Calculated properties

| Compound | Case | Functional | Remark | Result |
|---|---|---|---|---|
| amorphous SiO$_2$ with a surface OH density of 4.1 nm⁻² | etch step (*O)2Si(OH)2 + H2O(g) → (*O)Si(OH)3 + *OH (H2O breaking the Si-O back bond, with a neighbouring group of the surface as the proton's relay; once the site has reacted with 1 H2O), at the Si that starts bonded to O at 1.61, O at 1.63, O at 1.63 and O at 1.63 Å, whose 1.63 Å bond breaks, 1.45 nm² cell | r2SCAN+rVV10 | one patch of a glass that a learned potential made; one site of one small amorphous model; the surface is metastable, as it has a lower form | zero-point energy correction to the barrier relative to the adsorbed reactant -0.10 eV; ZPE correction to the transition-state energy relative to the separated reactants 0.00 eV; ZPE correction to E$_{ads}$ (before reaction) 0.1 eV; ΔE$_{ZPE}$ for forming the product from the separated reactants 0.10 eV |
| molybdenum | Al substitutional | RPBE | the same calculation in PBEsol missed its lab check | trace of the relaxation volume tensor -1.2 Å^3; biaxial strain coefficient of the formation energy, (110) plane, tensile strain positive 21 meV/%; slope of defect formation energy vs. axial tensile strain, uniaxial stress in the [100] direction 10 meV/% |
| gaseous BMeEt | name: ethyl(methyl)boron | ωB97M-V//ωB97X-D3(BJ) | - | boron 2p content of the orbital containing the added electron in the relaxed negative ion 47 %; boron 2s content of the orbital containing the added electron in the relaxed negative ion 20 %; hydrogen 1s content of the orbital containing the added electron in the relaxed negative ion 12 %; weight of the relaxed anion's excess-electron orbital outside the span of the occupied free-atom shells 16 %; r$_{rms}$ of the extra electron's orbital in the relaxed anion 2.2 Å |
| the gas-phase ion-pair formation e⁻ + InCl(OiPr) → In(OiPr)⁺ + Cl⁻ + e⁻ | - | B2GP-PLYP-D3(BJ)//ωB97X-D3(BJ) | not checked against measurements | reaction threshold energy from thermochemistry at 0 K 6.72 eV |